formula  space group  functional  calculated band gap [eV]
Ga₄AlPAs₄  Imm2  DFT (r2SCAN)  1.43